First-principles data

## strontium lanthanum copper arsenide SrLaCu2As2 (P-3m1), (11-20) facet, film thickness 4.2 Å
r2SCAN results
electron work function: 3.02 eV

## Sc-Pd-Ga compound ScPd2Ga (P6_3/mmc), (10-10) facet, film thickness 11.1 Å
PBEsol results
electron work function: 3.83 eV

## Cu4MnSe4 (I-42m), (001) surface, 16.7 Å film
optPBE-vdW results
electron work function: 4.68 eV

## Ru-Rh-Al compound RuRhAl2 (Fm-3m), (110) facet, film thickness 8.4 Å
r2SCAN results
electron work function: 4.72 eV

## CuP4, (010) film, about 7 Å thick, with As for the outermost P
HSE06 results
electron work function: 4.88 eV

## Ti3Nb3GeSi2(10-10) slab (P-62m), film thickness 5.9 Å
r2SCAN results
electron work function: 3.96 eV

## zirconium molybdenum germanide Zr2MoGe6 (C222), (001) facet, film thickness 6.9 Å
PBEsol results
electron work function: 3.67 eV

## In-Sn-Bi compound InSnBi, (100)-oriented slab, thickness ≈ 9 Å, Tl substituted for the outermost In
r2SCAN results
electron work function: 3.97 eV

## Y-Zr-Zn compound YZr2Zn (P4mm), (110) facet, film thickness 9.3 Å
r2SCAN+SOC results
electron work function: 3.37 eV

## VMo (Fd-3m), (111) surface, 10.5 Å film
HSE06 results
electron work function: 3.76 eV

## Hf3CSb (Cmcm), (100) surface, 7.0 Å film
r2SCAN results
electron work function: 3.32 eV

## calcium silver gallium nitride Ca2AgGaN (P2_1/m), (010) facet, film thickness 7.2 Å
BEEF-vdW results
electron work function: 3.06 eV

## hafnium aluminum phosphide Hf4AlP (I422), (100) facet, film thickness 13.1 Å
HISS results
electron work function: 3.06 eV

## Mn6Co5Pt (Immm), (001) surface, 12.1 Å film
PBEsol results
electron work function: 4.69 eV

## Mn-Co-Ni compound Mn3Co5Ni2 (P4/mmm), (110) facet, film thickness 6.9 Å
r2SCAN results
remark: not the ground state
electron work function: 4.33 eV

## Ca-Ni-In compound CaNi2In2 (C2/m), (010) facet, film thickness 6.0 Å
PBEsol results
electron work function: 3.79 eV

## rock-salt lead polonide(110) slab, film thickness 7.0 Å
r2SCAN results
electron work function: 4.47 eV

## La-Y-Sc compound LaY2Sc2, (101)-oriented slab, ~12 Å thick, indexed on the ordered crystal's axes, outermost Sc replaced by Lu
PBEsol results
electron work function: 3.05 eV

## hafnium germanide HfGe, (001)-oriented slab, thickness ≈ 10 Å, Pb substituted for the outermost Ge
r2SCAN results
electron work function: 4.03 eV

## Sc5PtAu4 (P4/mmm), (101) surface, 6.6 Å film
HSE06 results
electron work function: 3.34 eV

## eta-TiNi3(0001) slab, film thickness 10.3 Å
LDA results
remark: doubtful
electron work function: 5.20 eV

## Hf5MoRu4 (P4/mmm), (101) surface, 9.5 Å film
vdW-DF-C09 results
electron work function: 3.35 eV

## Y-Sc-Ga compound YScGa (Pnma), (001) facet, film thickness 8.2 Å
r2SCAN-L results
electron work function: 2.83 eV

## barium silver indium selenide BaAg2InSe4 (I-42m), (100) facet, film thickness 7.2 Å
PBEsol results
electron work function: 5.70 eV

## YAuCuSi2 (I-4m2), (100) surface, 6.1 Å film
HSE06 results
electron work function: 4.28 eV

## Mo4C3 (R3m), (11-20) surface, 7.5 Å film
PBEsol results
electron work function: 4.36 eV

## magnesium copper phosphide MgCu4P2, (001)-oriented slab, ~9 Å thick, indexed on the ordered crystal's axes, outermost Mg replaced by Cd
r2SCAN results
electron work function: 4.73 eV

## magnesium nickel silicide Mg2NiSi (P6_3/mmc), (11-20) facet, film thickness 10.2 Å
LDA results
electron work function: 4.23 eV

## BaCa2Au2 (I4/mmm), (100) surface, 9.6 Å film
PBEsol results
electron work function: 2.79 eV

## Pd-Sn compound Pd8Sn (I4/mmm), (110) facet, film thickness 11.7 Å
TM results
electron work function: 4.96 eV

## LaPdGaAl2 (Imm2), (010) surface, 8.7 Å film
PBEsol results
electron work function: 3.99 eV

## Sc2PBi(11-20) slab (R-3m), film thickness 5.7 Å
r2SCAN results
electron work function: 4.24 eV